Calculated properties

Rb2HgSnSe4 (space group I-42m) by AFQMC on cohesion (with the RPA's size correction) -> auxiliary-field QMC cohesive energy E_coh 2.86 eV/atom, correlation share of E_coh 45 %
half-Heusler LiMgP by AFQMC on cohesion (with the RPA's size correction) -> auxiliary-field QMC cohesive energy E_coh 3.15 eV/atom, correlation share of E_coh 38 %
rock-salt CaTe (space group Fm-3m) by AFQMC on cohesion (with the RPA's size correction) -> auxiliary-field QMC cohesive energy E_coh 3.991 eV/atom, correlation share of E_coh 29 %; vs measured: cohesive energy 662 kJ/mol (heats of formation)
chalcopyrite Ga2SbAs by AFQMC on cohesion (with the RPA's size correction) -> auxiliary-field QMC cohesive energy E_coh 3.239 eV/atom, correlation share of E_coh 52 %
Ca2SeBr2 (space group P-3m1) by AFQMC on cohesion (with the RPA's size correction) -> auxiliary-field QMC cohesive energy E_coh 4.142 eV/atom, correlation share of E_coh 25 %
LiBF4 (space group P3121) by AFQMC on cohesion (with the RPA's size correction) -> auxiliary-field QMC cohesive energy E_coh 5.03 eV/atom, correlation share of E_coh 23 %
Ca3Al2O6 (space group C2/m) by AFQMC on cohesion (with the RPA's size correction) -> auxiliary-field QMC cohesive energy E_coh 5.732 eV/atom, correlation share of E_coh 31 %
SrAs2O6 (space group P-31m) by AFQMC on cohesion (with the RPA's size correction) -> auxiliary-field QMC cohesive energy E_coh 4.70 eV/atom, correlation share of E_coh 50 %
BaMg2Cl6 (space group P-31m) by AFQMC on cohesion (with the RPA's size correction) -> auxiliary-field QMC cohesive energy E_coh 3.916 eV/atom, correlation share of E_coh 23 %
beta-SnS (space group Cmcm) by AFQMC on cohesion (with the RPA's size correction) -> auxiliary-field QMC cohesive energy E_coh 3.738 eV/atom, correlation share of E_coh 56 %; vs measured: SnS (Pnma): cohesive energy 682 kJ/mol (heats of formation)
anti-Ruddlesden-Popper Ba4Sb2O by AFQMC on cohesion (with the RPA's size correction) -> auxiliary-field QMC cohesive energy E_coh 4.00 eV/atom, correlation share of E_coh 40.3 %
Li4B2O5 (space group C2/c) by AFQMC on cohesion (with the RPA's size correction) -> auxiliary-field QMC cohesive energy E_coh 5.42 eV/atom, correlation share of E_coh 28 %